Relaxed structures from a DFT study of O on C's site near the interface of SiO2 on the polar faces of 4H-SiC

They can include metastable forms and reference structures, such as a clean host or a free molecule. Learned potentials proposed many of the starting structures, and made any amorphous part.

A periodic cell (C90H8O64Si120), relaxed in HSE06:
282
Lattice="11.0972 0 0 -0.4268 11.089 0 -0.8096 0.6209 25.9901" pbc="T T T"
C 4.07 4.611 0.51
C 3.179 7.6 0.619
C 7.973 1.023 0.743
C 4.937 1.604 0.676
C 0.982 5.279 0.732
C 6.184 6.822 0.676
C 8.279 9.008 0.705
C 10.858 0.094 0.776
C 1.895 2.364 0.77
C 10.025 3.028 0.803
C 7.045 3.853 0.789
C 9.2 6.04 0.816
C 0.187 8.267 0.81
C 5.313 9.797 0.782
C 2.322 10.54 0.769
Si 3.633 2.877 1.249
Si 2.762 5.831 1.177
Si 5.753 5.096 1.288
Si 7.871 7.293 1.345
Si 4.908 8.044 1.282
Si 1.9 8.796 1.334
Si 7.041 10.306 1.279
Si 1.464 0.647 1.389
Si 6.603 2.142 1.375
Si 0.616 3.56 1.399
Si 8.748 4.292 1.403
Si 9.987 9.481 1.384
Si 4.034 11.011 1.383
Si 9.64 1.344 1.512
Si -0.211 6.562 1.451
C 2.76 5.829 3.13
C 4.93 8.008 3.145
C 3.625 2.877 3.172
C 5.747 5.071 3.187
C 7.897 7.291 3.227
C 1.914 8.789 3.225
C 7.035 10.293 3.199
C 1.468 0.661 3.264
C 9.603 1.37 3.344
C 6.59 2.109 3.259
C 0.625 3.597 3.274
C 8.745 4.33 3.274
C -0.203 6.558 3.304
C 10.007 9.507 3.263
C 4.021 10.976 3.287
Si 3.648 9.193 3.74
Si 2.345 4.116 3.834
Si 4.471 6.292 3.804
Si 6.618 8.543 3.807
Si 6.153 0.387 3.901
Si 3.175 1.166 3.882
Si 0.207 1.888 3.933
Si 8.294 2.607 3.906
Si 5.314 3.356 3.852
Si 10.453 4.833 3.905
Si 7.449 5.569 3.854
Si 1.514 7.069 3.88
Si 9.597 7.79 3.891
Si 0.625 10.026 3.88
Si 8.726 10.735 3.909
O 3.73 8.727 5.379
C 5.31 3.35 5.748
C 2.329 4.164 5.741
C 7.451 5.582 5.744
C 4.488 6.253 5.712
C 6.596 8.541 5.708
C 6.068 0.351 5.792
C 3.125 1.266 5.765
C 0.169 1.918 5.804
C 8.267 2.614 5.782
C 10.45 4.87 5.779
C 1.537 7.167 5.775
C 9.594 7.813 5.769
C 0.61 10.07 5.763
C 8.695 10.749 5.786
Si 4.953 7.936 6.303
Si 1.456 0.705 6.406
Si 9.557 1.394 6.393
Si 6.544 2.09 6.393
Si 3.597 2.935 6.397
Si 0.633 3.645 6.387
Si 8.731 4.353 6.375
Si 5.751 5.059 6.363
Si 2.761 5.875 6.383
Si -0.181 6.614 6.375
Si 7.882 7.315 6.355
Si 2.005 8.996 6.435
Si 10.008 9.539 6.397
Si 6.975 10.264 6.401
Si 3.83 11.062 6.526
C 5.726 5.12 8.242
C -0.21 6.601 8.248
C 7.858 7.346 8.227
C 4.855 8.098 8.192
C 1.474 0.689 8.299
C 9.567 1.4 8.263
C 6.573 2.138 8.272
C 3.608 2.914 8.298
C 0.641 3.644 8.263
C 8.731 4.368 8.251
C 2.758 5.863 8.28
C 1.912 8.828 8.312
C 10.009 9.55 8.28
C 7.002 10.286 8.288
C 4.027 11.089 8.389
Si 6.993 3.869 8.839
Si 9.163 6.128 8.82
Si 7.865 0.929 8.922
Si 1.906 2.421 8.934
Si 10.037 3.116 8.852
Si 4.027 4.631 8.923
Si 1.051 5.364 8.912
Si 6.154 6.851 8.862
Si 3.176 7.587 8.912
Si 0.199 8.319 8.901
Si 8.292 9.061 8.899
Si 5.29 9.816 8.917
Si -0.669 11.282 8.913
Si 4.881 1.697 8.983
Si 2.327 10.552 8.955
C 10.047 3.109 10.711
C 6.979 3.867 10.688
C 9.156 6.138 10.667
C 7.868 0.94 10.83
C 1.903 2.43 10.839
C 4.031 4.632 10.827
C 1.047 5.362 10.82
C 6.152 6.856 10.763
C 3.189 7.591 10.817
C 0.186 8.315 10.792
C 8.289 9.063 10.791
C 5.298 9.8 10.823
C 2.312 10.55 10.833
C -0.676 11.293 10.803
C 4.875 1.688 10.902
Si 8.728 4.372 11.092
Si 1.461 0.699 11.422
Si 5.764 5.115 11.382
Si -0.264 6.58 11.394
Si 7.874 7.318 11.375
Si 1.888 8.82 11.424
Si 10.007 9.561 11.395
Si 7.011 10.296 11.438
Si 9.579 1.442 11.458
Si 6.602 2.188 11.465
Si 3.593 2.928 11.517
Si 0.597 3.641 11.461
Si 2.758 5.866 11.454
Si 4.892 8.081 11.463
Si 4.014 11.024 11.488
C 8.734 4.355 12.815
C 1.466 0.699 13.276
C 5.812 5.102 13.263
C -0.293 6.549 13.293
C 7.891 7.286 13.271
C 1.87 8.812 13.297
C 10.008 9.576 13.263
C 7.012 10.296 13.325
C 9.575 1.47 13.434
C 6.619 2.198 13.392
C 0.555 3.645 13.413
C 2.776 5.879 13.358
C 4.912 8.072 13.402
C 4.013 10.999 13.41
C 3.573 2.945 13.474
Si 10.187 4.812 13.844
Si 7.632 5.455 13.786
Si 9.587 7.83 13.837
Si 8.351 2.901 13.878
Si 4.548 6.316 13.919
Si 1.412 7.089 13.896
Si 0.609 10.063 13.886
Si 8.721 10.791 13.929
Si 6.164 0.447 13.968
Si 3.153 1.166 13.969
Si 0.215 1.892 14
Si 5.343 3.436 13.962
Si 2.237 4.217 14.045
Si 6.656 8.542 13.954
Si 3.548 9.232 14.034
C 8.714 4.43 15.131
H 1.249 7.155 15.343
O 4.785 6.18 15.548
O 9.529 7.954 15.467
O 0.659 10.229 15.531
O 6.062 0.452 15.585
O 2.943 1.042 15.598
O 5.51 3.652 15.591
O 6.984 8.571 15.584
O 8.725 10.522 15.558
O 0.417 1.674 15.66
O 1.978 4.505 15.659
O 3.32 8.952 15.651
Si 8.478 9.011 16.119
Si 1.518 0.558 16.221
H 8.696 4.473 16.216
Si 5.176 4.934 16.517
Si 6.213 0.756 17.147
H 10.392 1.776 17.089
Si 2.389 5.152 17.094
O 2.431 6.766 17.089
Si 3.068 8.259 17.11
O 7.441 1.783 17.331
O 3.869 4.589 17.4
O 4.879 1.466 17.744
O 6.258 5.295 17.655
O 8.741 8.947 17.686
O 4.523 8.198 17.795
O 1.21 11.503 17.821
O 10.009 1.555 17.947
O 6.061 10.414 17.864
O 2.073 9.111 18.062
O 1.499 4.604 18.327
Si 8.599 2.161 18.389
O 8.702 3.782 18.518
Si 5.566 9.079 18.639
O 8.934 6.482 18.712
Si 8.377 7.991 18.931
Si 1.469 10.33 18.936
O 6.768 8.079 19.043
Si 4.54 2.225 19.137
Si 5.862 5.048 19.247
O 2.978 2.61 19.262
O 5.465 3.495 19.408
Si 8.68 5.077 19.49
Si 1.876 3.715 19.642
H 4.814 5.945 19.725
O 0.063 10.023 19.658
O 8.172 1.456 19.782
O 4.853 9.568 19.988
O 7.205 5.234 20.133
O 0.519 3.016 20.178
O 2.502 10.67 20.159
O 4.948 1.176 20.286
O 9.039 8.598 20.258
O 9.771 4.854 20.652
Si 4.05 10.777 20.668
Si 10.086 9.686 20.815
O 2.437 4.647 20.872
Si 8.674 1.161 21.281
Si -0.521 3.599 21.287
O 9.247 10.974 21.317
O 9.541 2.458 21.734
O 1.061 6.684 21.758
O -0.244 8.997 22.065
O 7.351 0.933 22.209
Si 1.659 5.232 22.172
O 4.514 10.688 22.218
O 0.413 4.21 22.483
Si 0.199 7.62 22.756
Si 5.629 11.517 23.067
O 9.983 6.772 23.223
O 2.539 5.473 23.508
O 5.237 1.548 23.865
O 1.157 7.908 24.034
O 8.847 4.44 24.129
O 9.768 2.012 24.335
O 4.12 3.673 24.254
O 5.081 5.964 24.298
O 3.95 8.162 24.274
O 6.694 8.225 24.278
O 2.394 10.099 24.349
O 6.173 10.625 24.286
O 2.635 1.562 24.386
O 8.719 10.359 24.354
O 0.008 11.226 24.352
Si 9.606 5.856 24.491
Si 3.685 5.151 24.611
Si 4.086 2.178 24.777
Si 5.338 7.482 24.806
Si 2.452 8.541 24.762
Si 7.322 9.653 24.838
Si 1.507 11.301 24.918
Si 9.64 11.609 24.904
Si 8.81 3.1 25.07
O -0.083 5.652 25.311
O 7.461 2.12 25.36
O 8.568 6.738 25.375
H 1.003 3 25.666
H 6.27 4.445 25.685
H -0.649 8.838 25.707
H 4.47 10.464 25.68

A periodic cell (C181H16O127Si240, charge +2), relaxed in HSE06:
564
Lattice="10.6704 11.089 0 -11.524 11.089 0 -0.8096 0.6209 25.9901" pbc="T T T"
C 4.057 4.633 0.512
C 3.631 15.721 0.514
C 3.166 7.624 0.64
C 2.74 18.712 0.635
C 0.967 5.299 0.73
C -4.944 6.862 0.713
C 6.152 6.864 0.72
C -2.824 9.031 0.712
C 8.272 9.032 0.712
C -3.562 12.135 0.741
C 7.537 12.136 0.742
C -6.59 12.721 0.657
C 4.506 12.72 0.668
C 0.541 16.389 0.731
C 1.886 2.38 0.771
C -1.085 3.051 0.802
C -1.914 6.068 0.815
C 0.184 8.291 0.829
C -5.793 9.816 0.79
C 5.305 9.817 0.799
C -8.78 10.56 0.769
C 2.317 10.562 0.778
C -0.674 11.203 0.78
C 10.424 11.203 0.777
C 1.458 13.471 0.773
C -1.512 14.141 0.802
C -4.494 14.979 0.789
C 6.604 14.978 0.79
C -2.34 17.156 0.813
C -0.245 19.379 0.814
Si 2.749 5.845 1.17
Si -7.897 13.982 1.238
Si 3.198 13.991 1.238
Si 2.323 16.942 1.175
Si -6.224 8.086 1.337
Si 4.874 8.084 1.324
Si 1.896 8.82 1.341
Si -4.066 10.327 1.276
Si 7.04 10.329 1.272
Si -5.792 16.214 1.296
Si 5.306 16.219 1.298
Si 1.468 19.907 1.349
Si 0.606 3.576 1.391
Si -2.361 4.319 1.395
Si -0.228 6.58 1.444
Si -3.247 7.322 1.353
Si -1.122 9.502 1.383
Si -7.064 11.042 1.368
Si 4.032 11.044 1.359
Si -10.064 11.748 1.388
Si 1.025 11.755 1.386
Si -4.93 13.263 1.357
Si 6.172 13.266 1.359
Si 0.176 14.671 1.393
Si -2.788 15.409 1.396
Si -0.653 17.674 1.442
Si -3.668 18.411 1.352
Si -1.541 20.59 1.381
Si -1.895 12.457 1.506
Si 9.209 12.453 1.505
C 2.749 5.841 3.131
C 2.322 16.93 3.13
C -3.222 7.319 3.238
C -6.221 8.071 3.222
C 4.874 8.074 3.244
C -4.064 10.313 3.197
C 7.035 10.313 3.199
C -7.062 11.035 3.247
C -4.932 13.241 3.244
C 6.165 13.238 3.247
C -7.905 13.986 3.167
C 3.193 13.984 3.17
C -5.8 16.202 3.202
C 5.299 16.199 3.201
C -3.652 18.409 3.239
C 1.478 19.893 3.238
C 0.619 3.607 3.271
C -2.363 4.357 3.269
C -0.22 6.571 3.299
C 1.908 8.806 3.265
C -1.097 9.521 3.268
C 4.032 11.03 3.274
C -10.056 11.756 3.268
C 1.039 11.758 3.271
C -1.924 12.478 3.341
C 9.175 12.476 3.341
C 0.19 14.698 3.271
C -2.791 15.448 3.269
C -0.65 17.661 3.296
C -1.525 20.61 3.265
Si 2.339 4.116 3.823
Si 4.442 6.326 3.817
Si 1.494 7.056 3.847
Si -4.509 8.572 3.837
Si 6.605 8.576 3.828
Si 3.606 9.305 3.755
Si -6.218 14.472 3.844
Si 4.882 14.48 3.845
Si 1.911 15.218 3.823
Si 4.019 17.431 3.826
Si 0.212 1.892 3.925
Si -0.653 4.839 3.893
Si -3.662 5.595 3.856
Si -1.521 7.803 3.889
Si -7.492 9.306 3.868
Si 0.606 10.036 3.876
Si -2.377 10.753 3.901
Si 8.733 10.751 3.902
Si -5.355 11.517 3.865
Si 5.757 11.521 3.857
Si -8.339 12.264 3.86
Si 2.746 12.278 3.852
Si -0.224 12.991 3.925
Si -3.23 13.723 3.893
Si 7.875 13.722 3.892
Si -1.081 15.935 3.895
Si -4.087 16.682 3.854
Si 1.07 18.161 3.854
Si -1.94 18.894 3.889
Si 0.194 21.114 3.883
C 2.343 4.127 5.735
C -3.656 5.595 5.746
C 4.438 6.36 5.724
C 1.512 7.08 5.745
C -4.508 8.567 5.736
C 6.569 8.579 5.731
C -6.217 14.475 5.744
C 4.884 14.467 5.745
C 1.915 15.208 5.734
C -4.087 16.688 5.746
C 4.024 17.432 5.729
C 1.064 18.16 5.748
C 0.2 1.896 5.797
C -0.651 4.849 5.771
C -1.511 7.807 5.771
C -7.491 9.304 5.761
O 3.608 9.296 5.753
C 0.643 10.032 5.773
C -2.369 10.755 5.78
C 8.72 10.753 5.781
C -5.354 11.507 5.755
C 5.734 11.487 5.752
C 2.754 12.241 5.758
C -8.34 12.262 5.761
C -0.226 12.985 5.798
C -3.229 13.722 5.772
C 7.868 13.716 5.771
C -1.084 15.938 5.772
C -1.947 18.9 5.77
C 0.193 21.117 5.776
Si 0.639 3.624 6.385
Si -2.373 4.363 6.376
Si 2.758 5.827 6.397
Si -0.231 6.573 6.377
Si -3.24 7.328 6.364
Si 4.959 7.992 6.404
Si -6.215 8.068 6.373
Si 1.801 8.764 6.427
Si -1.102 9.527 6.406
Si -4.085 10.277 6.399
Si 7.029 10.281 6.411
Si -7.06 11.025 6.394
Si 4.065 11.141 6.432
Si -10.041 11.755 6.407
Si 1.043 11.768 6.419
Si -1.95 12.486 6.39
Si 9.155 12.484 6.39
Si -4.939 13.226 6.381
Si 6.162 13.241 6.385
Si -7.912 13.976 6.392
Si 3.188 13.997 6.395
Si 0.21 14.721 6.385
Si -2.795 15.448 6.375
Si -5.787 16.19 6.366
Si 5.301 16.206 6.363
Si 2.335 16.934 6.386
Si -0.643 17.667 6.373
Si -3.651 18.408 6.367
Si 1.481 19.886 6.392
Si -1.51 20.621 6.403
C -2.366 4.357 8.247
C -0.209 6.583 8.244
C -3.236 7.334 8.235
C 4.872 8.079 8.247
C -2.795 15.449 8.248
C -5.802 16.204 8.24
C 5.298 16.201 8.241
C -0.64 17.673 8.244
C -3.665 18.426 8.234
C 0.645 3.628 8.258
C 2.758 5.84 8.28
C -6.211 8.065 8.264
C -9.19 8.797 8.278
C 1.925 8.803 8.264
C -1.084 9.538 8.28
C -4.083 10.282 8.286
C 7.015 10.282 8.288
C -7.062 11.022 8.286
C 4.03 11.005 8.272
C -10.044 11.759 8.292
C 1.05 11.762 8.293
C -1.949 12.482 8.257
C 9.15 12.48 8.257
C -4.945 13.217 8.258
C 6.153 13.213 8.258
C -7.911 13.975 8.285
C 3.185 13.973 8.284
C 0.217 14.719 8.257
C 2.331 16.931 8.279
C -1.513 20.625 8.282
Si -1.939 6.115 8.827
Si -4.531 14.944 8.838
Si 6.565 14.952 8.838
Si -2.358 17.203 8.827
Si -1.056 3.105 8.852
Si 1.049 5.34 8.918
Si -4.935 6.834 8.891
Si -7.908 7.568 8.919
Si 3.185 7.552 8.925
Si 0.183 8.298 8.905
Si -2.807 9.047 8.907
Si -5.79 9.784 8.925
Si 5.322 9.789 8.931
Si -8.764 10.522 8.919
Si 2.321 10.534 8.924
Si -11.758 11.267 8.912
Si -0.672 11.271 8.915
Si -3.652 12.008 8.92
Si 7.454 12.012 8.924
Si -6.642 12.739 8.945
Si 4.459 12.757 8.948
Si -9.614 13.488 8.929
Si 1.479 13.499 8.932
Si -1.485 14.197 8.852
Si -7.49 15.69 8.925
Si 3.607 15.703 8.922
Si 0.625 16.438 8.915
Si -5.351 17.912 8.892
Si -0.226 19.391 8.904
Si -3.22 20.136 8.91
C -1.044 3.093 10.707
C -1.934 6.121 10.668
C -1.472 14.183 10.707
C -4.543 14.938 10.682
C 6.556 14.936 10.682
C -2.363 17.211 10.669
C 1.052 5.342 10.817
C -4.931 6.83 10.782
C -7.904 7.567 10.819
C 3.193 7.569 10.814
C 0.199 8.297 10.783
C -2.801 9.046 10.794
C -5.788 9.784 10.824
C 5.308 9.784 10.819
C -8.769 10.524 10.802
C 2.328 10.524 10.797
C -11.765 11.275 10.797
C -0.669 11.276 10.796
C -3.646 12.013 10.823
C 7.452 12.012 10.824
C -9.616 13.499 10.828
C 1.48 13.5 10.828
C -7.487 15.698 10.821
C 3.611 15.697 10.821
C 0.624 16.432 10.817
C -5.363 17.924 10.776
C -0.233 19.384 10.789
C -3.229 20.135 10.794
C -6.645 12.74 10.867
C 4.452 12.736 10.862
Si -2.364 4.354 11.092
Si -2.793 15.444 11.092
Si -5.326 5.094 11.39
Si -0.258 6.559 11.398
Si -3.216 7.299 11.389
Si -9.2 8.799 11.421
Si 1.897 8.8 11.422
Si -1.086 9.545 11.396
Si -4.079 10.281 11.442
Si 7.023 10.282 11.443
Si -10.051 11.764 11.41
Si 1.042 11.768 11.41
Si -5.754 16.181 11.389
Si -0.685 17.651 11.399
Si -3.641 18.389 11.388
Si -1.508 20.632 11.397
Si -1.508 1.426 11.459
Si 0.603 3.619 11.461
Si 2.763 5.84 11.457
Si -6.197 8.061 11.467
Si 4.9 8.061 11.468
Si -7.076 10.998 11.484
Si 4.021 10.999 11.485
Si -1.94 12.518 11.458
Si -4.92 13.254 11.454
Si 6.181 13.255 11.454
Si -7.924 13.988 11.505
Si 3.171 13.993 11.504
Si 0.174 14.714 11.461
Si 2.337 16.934 11.456
C -2.359 4.338 12.812
C -2.786 15.426 12.813
C -5.28 5.081 13.263
C -0.286 6.532 13.291
C -3.197 7.268 13.278
C -9.22 8.796 13.29
C 1.878 8.796 13.287
C -1.08 9.557 13.258
C -4.078 10.28 13.325
C 7.018 10.28 13.323
C -10.049 11.767 13.262
C 1.049 11.767 13.259
C -5.707 16.172 13.261
C -0.714 17.62 13.294
C -3.625 18.357 13.276
C -1.508 20.647 13.26
C -1.515 1.452 13.427
C 0.563 3.626 13.406
C 2.784 5.86 13.353
C -6.178 8.055 13.402
C 4.918 8.056 13.398
C -7.078 10.98 13.402
C 4.019 10.979 13.398
C -1.942 12.541 13.426
C -4.904 13.268 13.379
C 6.192 13.267 13.377
C 0.136 14.715 13.405
C 2.357 16.948 13.354
C -7.943 14.012 13.46
C 3.155 14.011 13.457
Si -0.905 4.792 13.842
Si -3.46 5.436 13.789
Si -1.503 7.814 13.843
Si -1.332 15.882 13.843
Si -3.886 16.524 13.789
Si -1.929 18.903 13.843
Si -2.742 2.882 13.873
Si -6.543 6.298 13.921
Si 4.555 6.297 13.92
Si 1.42 7.071 13.893
Si -10.479 10.046 13.883
Si 0.616 10.047 13.881
Si -2.369 10.774 13.928
Si 8.729 10.774 13.928
Si -3.17 13.97 13.873
Si 0.993 18.161 13.894
Si 0.225 1.872 13.993
Si 2.244 4.197 14.042
Si -4.434 8.526 13.959
Si 6.664 8.526 13.958
Si -7.543 9.214 14.036
Si 3.554 9.214 14.034
Si -5.356 11.519 13.968
Si 5.742 11.52 13.967
Si -8.364 12.235 13.963
Si 2.733 12.237 13.961
Si -0.203 12.962 13.992
Si -6.176 14.505 13.96
Si 4.921 14.506 13.96
Si 1.817 15.288 14.042
C -2.379 4.407 15.129
C -2.806 15.496 15.129
H 1.261 7.146 15.339
H 0.833 18.229 15.341
O -6.303 6.16 15.545
O 4.794 6.164 15.543
O -1.556 7.943 15.469
O -10.43 10.216 15.524
O 0.67 10.215 15.521
O -1.989 19.031 15.47
O 0.426 1.658 15.649
O -4.102 8.56 15.585
O 6.99 8.56 15.583
O -7.775 8.933 15.648
O 3.323 8.933 15.645
O -2.359 10.509 15.554
O 8.732 10.51 15.554
O -5.462 11.536 15.58
O 5.632 11.537 15.579
O -8.575 12.117 15.589
O 2.524 12.114 15.586
O 0.002 12.746 15.646
O -6.01 14.724 15.584
O 5.086 14.719 15.585
O 1.983 4.492 15.652
O 1.558 15.577 15.653
Si -2.608 9.001 16.125
Si -3.038 20.09 16.125
H -2.396 4.447 16.213
Si -9.998 11.632 16.219
Si 1.1 11.632 16.217
H -2.823 15.537 16.214
Si -6.342 16.006 16.517
Si 4.755 16.002 16.518
H -0.702 1.771 17.096
Si 2.393 5.137 17.092
O 2.436 6.751 17.081
Si -8.027 8.245 17.114
Si 3.071 8.246 17.112
Si -5.307 11.839 17.147
Si 5.789 11.839 17.147
H -1.128 12.866 17.094
Si 1.967 16.224 17.093
O 2.012 17.838 17.084
O -4.076 12.864 17.322
O 7.021 12.862 17.323
O -7.652 15.659 17.392
O 3.446 15.656 17.394
O -4.833 5.277 17.651
O -2.344 8.943 17.689
O 4.456 12.549 17.744
O -6.64 12.55 17.744
O -5.261 16.37 17.65
O -2.775 20.033 17.689
O -6.571 8.191 17.795
O 4.526 8.191 17.793
O -9.878 11.493 17.817
O 1.22 11.493 17.815
O -5.034 10.405 17.858
O 6.062 10.404 17.856
O -1.511 12.637 17.949
O -1.085 1.544 17.952
O -9.027 9.097 18.057
O 2.072 9.099 18.055
O 1.502 4.59 18.324
O 1.075 15.676 18.324
Si -2.922 13.249 18.384
Si 8.175 13.246 18.387
O -2.388 3.779 18.507
O -2.815 14.871 18.505
Si -5.524 9.071 18.639
Si 5.573 9.07 18.638
O -2.154 6.478 18.707
O -2.579 17.57 18.708
Si -2.712 7.985 18.933
Si -9.624 10.319 18.935
Si 1.473 10.32 18.934
Si -3.139 19.075 18.935
O -4.321 8.073 19.038
O -4.749 19.161 19.038
Si -6.977 13.308 19.14
Si 4.119 13.307 19.141
Si -5.227 5.039 19.247
Si -5.653 16.129 19.247
O -8.538 13.697 19.272
O 2.558 13.693 19.272
O -6.049 14.577 19.408
O 5.047 14.576 19.41
Si -2.409 5.072 19.482
Si -2.835 16.163 19.482
Si 1.881 3.711 19.647
Si 1.454 14.798 19.647
H -6.276 5.938 19.717
O 0.066 10.022 19.655
H -6.703 17.027 19.717
O -0.361 21.111 19.656
O -3.354 12.554 19.78
O 7.741 12.551 19.783
O -6.232 9.561 19.99
O 4.863 9.559 19.988
O -3.883 5.228 20.129
O -4.31 16.319 20.129
O 0.527 3.009 20.188
O -8.588 10.657 20.154
O 2.509 10.657 20.154
O 0.099 14.096 20.187
O -2.05 8.592 20.261
O -6.57 12.257 20.287
O 4.527 12.255 20.287
O -2.48 19.685 20.262
O -1.319 4.851 20.646
O -1.746 15.938 20.646
Si -7.042 10.768 20.666
Si 4.056 10.767 20.664
Si -1.01 9.69 20.811
Si -1.436 20.779 20.813
O 2.433 4.659 20.873
O 2.007 15.743 20.872
Si -0.517 3.598 21.288
O -1.854 10.976 21.311
O 9.244 10.976 21.315
Si -2.851 12.254 21.277
Si 8.247 12.253 21.279
Si -0.944 14.686 21.288
O -1.555 2.459 21.739
O -1.981 13.546 21.74
O 1.062 6.702 21.767
O 0.634 17.786 21.767
O -0.241 9.017 22.072
O -0.667 20.102 22.071
Si 1.653 5.245 22.17
O -6.581 10.683 22.22
O 4.515 10.681 22.219
O -4.172 12.026 22.209
O 6.925 12.025 22.213
Si 1.227 16.33 22.17
O 0.41 4.222 22.486
O -0.016 15.306 22.486
Si 0.195 7.638 22.758
Si -0.228 18.724 22.759
Si -5.473 11.527 23.059
Si 5.624 11.523 23.059
O -1.119 6.793 23.224
O -1.547 17.881 23.223
O 2.533 5.496 23.511
O 2.108 16.571 23.511
O -6.295 12.654 23.848
O 4.796 12.645 23.853
O -2.271 4.468 24.134
O 1.141 7.927 24.053
O -2.697 15.555 24.131
O 0.718 19.008 24.051
O -7.399 14.789 24.245
O -1.34 2.035 24.34
O -6.021 5.994 24.33
O -7.163 8.185 24.287
O -4.419 8.244 24.308
O 3.934 8.19 24.294
O 6.16 10.647 24.3
O -4.931 10.651 24.297
O -1.762 13.125 24.343
O 3.709 14.788 24.259
O -6.45 17.085 24.334
O -4.846 19.332 24.312
O -8.715 10.118 24.352
O 2.387 10.123 24.363
O -2.383 10.377 24.364
O -0.001 11.247 24.361
O -11.098 11.251 24.353
O -8.897 12.675 24.385
O 2.197 12.68 24.395
O -2.813 21.468 24.361
Si -1.502 5.879 24.488
Si -1.929 16.968 24.487
Si -7.847 16.261 24.608
Si 3.253 16.263 24.611
Si -5.782 7.516 24.833
Si 5.316 7.516 24.834
Si -8.66 8.563 24.772
Si 2.436 8.565 24.769
Si -3.785 9.675 24.843
Si 7.314 9.676 24.843
Si -7.441 13.29 24.758
Si 3.658 13.289 24.762
Si -9.597 11.324 24.915
Si 1.498 11.328 24.917
Si -1.469 11.632 24.903
Si 9.633 11.632 24.901
Si -2.301 3.124 25.066
Si -2.728 14.214 25.065
O -0.097 5.661 25.314
O -0.526 16.748 25.314
O -2.526 6.775 25.378
O -4.075 13.233 25.359
O 7.019 13.233 25.361
O -2.961 17.858 25.375
H 0.994 3.008 25.666
H -0.631 8.868 25.724
H -6.632 10.448 25.687
H 4.466 10.451 25.695
H 0.565 14.101 25.669
H -5.275 15.587 25.685
H 5.822 15.584 25.686
H -1.073 19.954 25.709
